Calculated properties

crystal & symmetry & method & remark & result \\
\hline
In$_{2}$RuNbO$_{8}$ & P2/c & r²SCAN & - & theoretical least direct gap 1.24 eV \\
Bi$_{3}$NbO$_{5}$ & P$\bar{1}$ & r2SCAN+rVV10 & - & density 8.43 g/cm³ \\
GeRuO$_{4}$ & P2$_{1}$/c & r²SCAN & - & volume 9.9 Å³ per atom \\
Al$_{2}$Nb$_{8}$V$_{5}$Te$_{24}$ & R$\bar{3}$m & r2SCAN+rVV10 & the magnetic order is undecided & largest atomic moment 2.24 μB; magnetisation 0.00 T; size of the spin polarisation at Fermi level 0.00 %; lead of parallel spins over the best other order -2.8 meV per magnetic atom \\
ScAlP & P4/nmm & r2SCAN+rVV10 & - & volume 17.9 Å³ per atom \\
MgSn3As2Br2 & R3m & r2SCAN+rVV10 & - & formation energy -0.54 eV per atom \\
MnAl$_{9}$Si$_{2}$ & P$\bar{3}$m1 & r²SCAN & - & density 3.23 g/cm³; energy above competing phases 120 meV/atom; cohesive energy 3.71 eV/atom; states at Fermi level 0.37 per eV per atom \\
Ba$_{2}$VO$_{4}$ & P2$_{1}$/c & r2SCAN+U & the magnetic order is undecided & largest atomic moment 0.69 μB; magnetisation 0.00 T; lead of parallel spins over the best other order 0.0 meV per magnetic atom \\
Ti$_{5}$Co$_{2}$AuC$_{5}$ & Pmma & PBEsol & - & volume 10.7 Å³ per atom \\
ScZrTa$_{4}$C$_{4}$ & R$\bar{3}$m & the RPA on formation and cohesion (on r2SCAN's orbitals) & from hcp Zr & formation energy by the RPA -0.78 eV per atom \\
ScSi3N5 & Pnma & r²SCAN & - & volume 11.6 Å³ per atom \\
Zr2N2Te & P63/mmc & r2SCAN+rVV10 & - & magnetic moment 0.00 μB per atom \\
LaGaTe$_{3}$ & Pmn2$_{1}$ & r2SCAN+rVV10 & - & magnetic moment 0.00 μB per atom \\
BeB$_{9}$O$_{13}$(OH)$_{3}$ & P1 & r²SCAN & - & volume 7.0 Å³ per atom \\
La2SiO4 & P21/c & r²SCAN & - & density 5.14 g/cm³; energy above competing phases 260 meV/atom; cohesive energy 6.55 eV/atom; states at Fermi level 0.23 per eV per atom \\
half-Heusler LiMnAs & - & r²SCAN & - & shear modulus 40 GPa; Young's modulus 96 GPa \\